DFT results

A surface Ru atom (bonded to 9 Ru, and to F and Mo of the adsorbate; level with the adsorbate-free surface's top heavy atom) beside intact adsorbed MoF6 on pristine ruthenium (0001) substrate (0.99 nm⁻² coverage) was studied in r2SCAN ΔSCF on r2SCAN+rVV10 geometries (remark: its lab check passed, but had no case like this; at best metastable, as a reacted form is lower), where its core-level Ru 3d5/2 binding energy (from the Fermi level, calibrated to one measured line) equals 279.96 eV, its core-level Ru 3d5/2 binding-energy shift (relative to the substrate's own line) equals -0.04 eV, its initial-state part of the Ru 3d5/2 shift (relative to the substrate's own line) equals -0.07 eV and its final-state (screening) part of the Ru 3d5/2 shift (relative to the substrate's own line) equals 0.03 eV.